Computed values

Crystal; Symmetry; System; Theory; Calculated E_g [eV]
Al5PAs4; R3m; -; PBE0; 2.77
tetragonal CuO; P4/nmm; -; r2SCAN+rVV10; 0.00
rhombohedral FeBiO3; R3c; under an applied pressure of 10 GPa; DFT (r2SCAN); 1.70
monoclinic Ta6CN5; P2/m; under an applied pressure of 1.5 GPa; DFT (PBE); 0.00